{"compound": "GdS (110)", "space_group": "Fm-3m", "system": "thickness t = 5.9 Å", "method": "r²SCAN", "remark": "not the ground state; doubtful", "DOS within ~0.2 eV of EF [states/eV per atom]": 0.649, "spin polarisation in the vicinity of the Fermi level [%]": 35.41}
{"compound": "LaB₆ (110)", "space_group": "Pm-3m", "system": "thickness t = 5.8 Å", "method": "PBEsol", "DOS within ~0.2 eV of EF [states/eV per atom]": 0.462}